Computed values

Q: What does one-shot HSE06 on r²SCAN+rVV10 orbitals and geometries give for a free-standing (100) film of 8 cation layers cut from tetragonal (P42/nmc) HfO2 (indexed on a 3.6 × 3.6 × 5.2 Å cell, with 3 × (O replaced by 2 F) on each face per 37 Å² cell) (remark: not checked against measurements)?
A: The energy of the crystal that it was cut from relative to the bulk monoclinic (P21/c) phase is 155.5 meV per cation.

Task: estimate the RPBE//rev-vdW-DF2 result for the reaction Pt(CO)2* → Pt(CO)* + CO* on Si-terminated PtSi(011) (axes b < a < c) (remark: this method puts whole depositions too far uphill).
Answer: reaction energy (each species adsorbed separately) 0.20 eV

Task: estimate the PBE0-D3(BJ) on r²SCAN+rVV10 geometries result for the reaction Ga-O + H2 → Ga-H + H-O of one molecule with one Ga-O bond in amorphous InGaZnO4 (at one 1.84 Å bond picked for a low product, with the attacked Ga bonded to 4 O, and the leaving O to 2 Ga and 1 Zn at angles of 89° and 96° to the bond) (remark: a learned potential made the glass; reducing the cations instead may be far more favourable).
Answer: theoretical gap of the cell at Γ (in the product) 3.45 eV

Q: What does rev-vdW-DF2//r²SCAN+rVV10 give for α-cristobalite SiO2(101) (4.9 single silanols per nm²) with adsorbed InI3 (adsorbed as the whole molecule, 0.61 per square nanometre) (remark: the same calculation in r2SCAN+rVV10 missed its lab check; counts from the monomer, though the vapour can be largely dimers)?
A: The adsorption energy (negative if bound) is -0.98 eV.

Q: What does r²SCAN+rVV10 on rescaled PBEsol geometries give for the solute Sn on the (100) surface of Cu (Fm-3m) (unreconstructed vicinal (9 -1 1) surface, steps along [011], terrace width 11.4 Å, one Sn atom per 7.6 Å of step length) (remark: not checked against measurements)?
A: The binding energy to the step (from its best terrace site to its best step site, positive if it gathers at steps) is 0.11 eV, the change in the step energy per length (on moving the Sn from the terrace to the step) is -15 meV/Å, the log10 of the ratio of its best step site's occupancy to its best terrace site's (dilute Boltzmann estimate at 25 °C) is 1.9, the log10 of the ratio of its best step site's occupancy to its best terrace site's (dilute Boltzmann estimate at 200 °C) is 1.2 and the log10 of the ratio of its best step site's occupancy to its best terrace site's (dilute Boltzmann estimate at 400 °C) is 0.9.

Q: What does rev-vdW-DF2 give for BH adsorbed on Mo(110) already carrying 8.9 Cl adatoms per square nanometre (simulation cell of 1.12 nm² in the surface plane) (remark: this method missed its lab check on clean surfaces)?
A: The formation energy (against BH3(g) and H2(g)) is -1.04 eV and the change in adsorption energy from the clean surface (positive if weaker) is 0.62 eV.

Q: What does PBEsol on HSE06 geometries give for the F-B pair (F_i–B_C) in 4H-SiC (4H polytype, charge +1, spin 1/2, on the quasi-cubic site of C, about Cs symmetry, nucleus: Si with 3 C at 1.87 to 1.90 Å and 1 B at 1.92 Å, 1.92 Å from the atom with the most spin, mean of 2 alike) (remark: the isotropic part lacks core polarization)?
A: The isotropic ²⁹Si hyperfine coupling a is 8.72 MHz and the axial ²⁹Si hyperfine coupling b (A∥ = a + 2b) is -2.77 MHz.

Task: estimate the ωB97M(2)//PBE0-D3(BJ) result for gaseous [MoI5]2 (remark: a ground state's spin is unsure).
Answer: energy of the broken-symmetry singlet relative to the triplet -0.1 kJ/mol

Q: What does r²SCAN give for an O atom (bonded to 1 In and 2 Ga; 3.34 Å from the defect) at interstitial H (charge +1; as a hydroxyl; nearest metals Ga at 2.4 Å, Ga at 2.5 Å, In at 2.6 Å, In at 2.9 Å and In at 3.1 Å) in amorphous In-Ga-O with In:Ga = 1:2 (remark: such values missed their lab check; a learned potential made the glass)?
A: The quadrupole coupling C_Q of ¹⁷O is 4.93 MHz and the field-gradient asymmetry η is 0.40.

Q: What does harmonic transition-state theory on RPBE//rev-vdW-DF2 give for the surface reaction SiHF3(ads) → SiHF2(ads) + F(ads) on C49-TiSi2(021) with Si termination (lattice parameters a < c < b)?
A: The log10 of the forward rate constant in s⁻¹ (200 °C) is 2.3, the log10 of the forward rate constant in s⁻¹ (300 °C) is 3.9, the log10 of the forward rate constant in s⁻¹ (400 °C) is 5.0, the log10 of the backward rate constant in s⁻¹ (300 °C, per site at unit coverages) is 5.7 and the log10 of the reaction probability per collision from the gas (300 °C) is -12.0.

Q: What does HSE06 on r²SCAN+rVV10 geometries give for the 180° domain wall on (100) in polar orthorhombic (Pca21) ZrO2 (with the tetragonal pattern reversed and the polar layers in register, strained across the polar axis by 0% along a and +3% along b) (remark: not checked against measurements)?
A: The wall energy is 345.4 mJ/m² and the barrier for the whole wall to move one step (with oxygen crossing the cation plane) is 22.5 mJ/m².

Q: What does r²SCAN+rVV10 give for AlN in the NaCl (B1) structure containing 33.3% magnesium and 16.7% vanadium on the metal sites (stress-free, Al24Mg16V8N48 SQS supercell, one configuration)?
A: The effective coordination number of Al is 5.6, the mean bond length of Al is 2.034 Å, the effective coordination number of V is 4.4, the mean bond length of V is 1.907 Å, the effective coordination number of Mg is 5.9 and the mean bond length of Mg is 2.132 Å.

Q: What does r²SCAN give for an O atom (neighbours Zn at 1.95 Å (which has 4 O), Ga at 1.97 Å (6 O), Zn at 2.03 Å (4 O), In at 2.24 Å (6 O); 2.54 Å from the defect) at interstitial H (charge 0; as H on metal; nearest metals Zn at 2.0 Å, Zn at 2.1 Å, Ga at 2.8 Å, Zn at 2.9 Å and Ga at 3.0 Å) in amorphous oxide with a metal composition of In:Ga:Zn = 2:2:1 (remark: a learned potential made the glass; this form is never the stable one in HSE06)?
A: The isotropic ¹⁷O hyperfine coupling is -33.0 MHz, the principal ¹⁷O hyperfine value (smallest in size) is -22.8 MHz, the principal ¹⁷O hyperfine value (middle in size) is -22.9 MHz and the principal ¹⁷O hyperfine value (largest in size) is -53.3 MHz.

Q: What does ωB97M-V/SMD//B3LYP-D4 give for H3PO4-assisted hydrolysis of the Si–O bond in Si(OH)3-OHf(OH)3 (hafnium silicate cluster model) in aqueous solution (3 additional explicit water molecules, 1 M etchant, associative mechanism) (remark: this method missed its lab check; includes the metal's uptake of water; the metal may hold too few waters; forms with a further bridge, which can be much lower, were left out)?
A: The Gibbs energy of the reactant complex relative to the separated reactants (25 °C) is -81.0 kJ/mol, the Gibbs energy of the first transition state relative to the separated reactants (Si-O forms and H transfer, 25 °C) is 3.9 kJ/mol, the Gibbs energy of the first intermediate relative to the separated reactants (adduct, 25 °C) is -1.8 kJ/mol, the Gibbs energy of the second transition state relative to the separated reactants (H transfer, 25 °C) is 5.6 kJ/mol, the Gibbs energy of the second intermediate relative to the separated reactants (adduct, 25 °C) is 0.8 kJ/mol and the Gibbs energy of the product complex relative to the separated reactants (25 °C) is -73.1 kJ/mol.

Q: What does LAK on r²SCAN geometries give for As-substituted Si3Ge (P-4m2, 1.56% of Ge atoms replaced, dopant density 1.9×10²⁰ cm⁻³) (ordered alloy supercell, periodic charge-neutral doping, pristine r2SCAN lattice constants, SOC not included) (remark: not checked against measurements)?
A: The band velocity relative to the undoped band's (corrected for the array's band folding, at the Fermi surface) is 0.98, the spectral weight kept by the unfolded band (at the Fermi surface) is 91 %, the share of the band on As (at the Fermi surface) is 3.0 % and the share of the band on the replaced atom before doping (at the Fermi surface) is 0.6 %.

Task: estimate the r²SCAN-D4/SMD//B3LYP-D4 result for aqueous acid attack by H3O⁺ on cluster-modeled SiO2 (Si(OH)2F-OSiH3) with hydrolytic Si-O bond rupture (2 additional explicit water molecules, 1 M etchant, associative mechanism) (remark: this method missed its lab check; in ωB97M-V/SMD it lies below a neighboring minimum, so is no barrier from that side; the vibrations don't confirm a saddle; probably too high, as the hydronium must stay beside the bond).
Answer: Gibbs energy of the second transition state relative to the separated reactants (H transfer, 25 °C) 70.7 kJ/mol